Computed values

LDA gives Ir4Sb3AsS4 (R3) (remark: doubtful: it includes the strain energy of another functional's geometry) a ΔE_mix vs. P213 IrSbS and P213 IrAsS of 23.10 meV/atom. r²SCAN predicts that TiV5Ag8 (Amm2) (remark: doubtful) has a mass per unit volume of 8.346 g/cm^3, an average distance from each atom to its closest neighbor of 2.756 Å, a length of lattice vector a of 4.618 Å, a unit-cell parameter b of 4.618 Å, a length of lattice vector c of 21.75 Å and an average bond length from Ti to its 14 closest atoms of 2.947 Å. HSE predicts that Fe2CoPd3 (110) (P4/mmm) (film thickness 7.5 Å) (remark: doubtful: it includes the strain energy of another functional's geometry) has a surface energy of 1.43 J/m². r²SCAN predicts that a Rb atom occupying a Ba lattice site (Rb_Ba) in LiBaAs (P-6m2) (1 of 8 replaced) has a ΔE_sub of 2.29 eV. r²SCAN+SOC predicts that TaRh2Ga (110) (P4/mmm) (film thickness 8.1 Å) has a work function of 4.59 eV. GGA-PBEsol gives a (001) film of Ba3Sr (approximately 14 Å thick, {110} in cubic notation) a mean density of states in a window of roughly ±0.2 eV centred on E_F of 1.329 states/eV per atom. r²SCAN+SOC predicts that the (100) surface of GaAl2As3 (Pmn21) (10.0 Å film) has an electron affinity χ of 4.35 eV. HSEsol predicts that MnB (001) (Cmcm) (film thickness 13.2 Å) has a net spin moment of 1.34 μ_B/atom. HSE predicts that Ti2Ni2Zn3 (0001) (R-3m) (film thickness 12.4 Å) (remark: doubtful: it includes the strain energy of another functional's geometry) has a surface energy of 1.26 J/m². vdW-DF2 predicts that BaWFeP2 (100) (I-4m2) (film thickness 3.8 Å) has a maximum local spin moment of 1.966 Bohr magnetons. HSEsol gives TaAu5 (010) (Amm2) (film thickness 7.0 Å) (remark: doubtful) a mean density of states in a window of roughly ±0.2 eV centred on E_F of 0.265 states/eV per atom. r²SCAN+D3(BJ) predicts that a neutral vacant Y site (Va_Y) in Y3IrAl3SnGe (P3) (27-atom cell, chemical potentials of the pure elements) (remark: doubtful: it includes the strain energy of another functional's geometry) has a formation energy E_f of 3.32 eV.